Calculated properties

## AgPd4Mo [Pmmm, No. 47], +2.4% (010) biaxial strain
DFT-HSE06 results
electronic density of states near the Fermi level (within about 0.2 eV): 0.397 states/eV per atom